initially bare amorphous InGaZnO₄ surface after substitution of 2 Br for each of 6.0 O atoms per nm², surface unit cell of 1.16 nm² by r²SCAN+rVV10 (remark: a rebuilt layer, which a real surface needn't reach; from a provisional projection; one patch of a glass that a learned potential made) => ⟨ICOHP⟩ of intact Zn–O back bonds before modification (lifted surface Zn bearing 2 added Br) -2.79 eV, ⟨ICOHP⟩ of intact Zn–O back bonds after modification (lifted surface Zn carrying 2 added Br) -1.81 eV
a rearranged form of bare monoclinic HfO2(001), after adsorbing 11.4 HF per nm², 1.05 nm² cell by r²SCAN+rVV10 (remark: a rebuilt layer, which a real surface needn't reach; from a provisional projection) => average Hf-O back-bond ICOHP before surface modification (bonds that stay intact, surface Hf that receives 2 added F) -4.99 eV, back-bond strength as mean ICOHP after modification, intact Hf–O bonds of surface Hf bonded to 2 added F -4.07 eV
initially bare rutile TiO2(110), after adsorbing 5.2 HCl per nm², 1.15 nm² cell by r²SCAN+rVV10 (remark: a rebuilt layer, which a real surface needn't reach; from a provisional projection; sensitive to the slab's thickness) => average Ti-O back-bond ICOHP before surface modification (bonds that stay intact, surface Ti that receives 1 added Cl) -4.24 eV, back-bond strength as mean ICOHP after modification, intact Ti–O bonds of surface Ti bonded to 1 added Cl -4.27 eV
initially bare α-quartz SiO2(0001), closed by siloxane bridges, after replacing 7.0 O per nm² by 2 F each, 1.44 nm² cell by r²SCAN+rVV10 (remark: a rebuilt layer, which a real surface needn't reach; from a provisional projection) => average Si-O back-bond ICOHP before surface modification (bonds that stay intact, surface Si that receives 2 added F) -9.26 eV, back-bond strength as mean ICOHP after modification, intact Si–O bonds of surface Si bonded to 2 added F -9.27 eV